| crystal | space group | method | result |
|---|---|---|---|
| ZrIBr2 | Amm2 | HSEsol | theoretical direct gap Eg^dir 1.07 eV; density 4.34 g/cc; formation energy with respect to competing phases 4 meV per atom |
| AuCs3Pb4 | Pmmn | hybrid DFT (HSE06) | theoretical direct gap Eg^dir 1.12 eV |